Simulation summary

Crystal & Space group & Case & Functional & Average outward displacement of the defect's nearest neighbors [angstrom] & Largest host-atom relaxation distance [angstrom] \\
\hline
Y$_2$Au$_3$AgGa$_4$ & No. 115 & neutral Au-on-Ga antisite ($\mathrm{Au_{Ga}}$) (site 3 of 3), simulation box of 30 atoms & r2SCAN & 0.110 & 0.387 \\
Ga$_2$AsSb & No. 1 & neutral As-site vacancy ($\mathrm{V_{As}}$) (site 2 of 2), simulation box of 32 atoms & r2SCAN & -0.236 & 1.055 \\
Hf$_2$TaAu & No. 123 & neutral Au-on-Ta antisite ($\mathrm{Au_{Ta}}$), simulation box of 32 atoms & r2SCAN & -0.019 & 0.082 \\
TiCoAl & No. 63 & neutral Ti-site vacancy ($\mathrm{V_{Ti}}$), simulation box of 36 atoms & r2SCAN & -0.013 & 0.071 \\